DFT results

According to DFT-HSE06, Mg on Sc's site next to a vacancy of Sc in cubic Sc2O3 (space group Ia-3) has a binding energy (positive if they attract) (between neutral defects) of 1.00 eV.

At the DFT-r2SCAN level, the (110) facet of orthorhombic B1 Ca1 O4 Sc1 (space group Pnma) (half a layer of O termination above O) shows an empty surface states below conduction bottom of 0.35 eV and a tensile surface stress averaged over directions of 0.4 N/m.